Simulation summary

r²SCAN+rVV10 predicts that LiInP2Se6 (P-31c) has a calculated electronic band gap of 1.46 eV. DD-r²SCANH with spin-orbit coupling gives CsNaS (P4/nmm, #129) a calculated electronic band gap of 4.69 eV. HSE06 hybrid DFT gives TiI2F2 (I4/mmm, #139) a calculated electronic band gap of 0.71 eV. r2SCAN meta-GGA predicts that Ba2Zn3As2O2 (I4/mmm, #139) has a calculated electronic band gap of 0.65 eV.